Simulation summary

In2PSb (R3m) / DFT-PBEsol / formation energy -0.10 eV/atom